When a Sr dopant on a Ca site (SrCa) in Ca$_2$PdZn$_4$Si$_3$ (P$\bar{4}$m2) (1 in 8) is calculated with MACE-MPA-0 (machine-learned potential), the substitution energy E$_{sub}$ is 0.04 eV. When Ag substituting for Pd (site 2 of 3) in La2ScPd4Sb3 (P-4m2) (25% Ag) is calculated with r²SCAN, the density of states within about 0.4 eV of the Fermi energy is 0.426 states/eV per atom. We ran HSE12s on the (100) surface of FeCoGa (I4mm) (7.1 Å film) and found that its magnetization M is 1.71 μB/atom. We ran HSE06 on LiBa$_4$Bi$_3$O$_{12}$ (Im$\bar{3}$m) and found that its electron effective mass m* is 0.34 mₑ. When a Ge dopant on an O site (GeO) in ferroelectric LiTaO$_3$ (R3c) (1 in 24) is calculated with HSE06 (remark: doubtful: a label or description may not fit the structure that was computed), the mean dopant–neighbour distance over the 4 closest atoms is 2.369 angstrom. We ran rev-vdW-DF2 on a two-dimensional structure of MnBr$_2$ (P6$_3$mc) (3 layers) and found that its electron affinity (EA) is 4.77 eV. We ran r²SCAN on a Hg dopant on a Zn site (HgZn) (site 3 of 6) in ordered Mg$_{0.25}$Zn$_{0.75}$S$_{0.625}$Se$_{0.375}$ (P3m1) (1 in 18) and found that its theoretical largest energy gap near the Fermi level is 1.963 eV and its theoretical energy gap between occupied and unoccupied states is 1.963 eV. When the (110) surface of Heusler ScPd$_2$Pb (9.3 Å film) is calculated with LDA (remark: doubtful: it includes the strain energy of another functional's geometry), the E$_{surf}$ is 1.24 J/m2. We ran rev-vdW-DF2 on the (100) surface of BaPtGa (P4/nmm) (9.3 Å film) and found that its density of states within about 0.2 eV of the Fermi energy is 0.720 states/eV per atom. We ran r²SCAN on ordered In$_{0.8}$Ga$_{0.2}$As (Cm) and found that its unit-cell edge length a is 14.11 angstrom, its lattice parameter b is 4.257 angstrom and its c-axis length is 10.43 angstrom. When a two-dimensional structure of NpOI (P4/nmm) (1 layer) is calculated with r²SCAN+D3(BJ), the magnetization M is 1.33 μB/atom. We ran HSE06 on the (010) surface of Rb$_2$AgNbS$_4$ (Fddd) (16.9 Å film) and found that its mean nearest-neighbour (NN) spacing is 2.582 angstrom, its height difference between the highest and lowest nuclei in the film is 16.11 angstrom and its separation of the closest pair of atoms is 2.265 angstrom.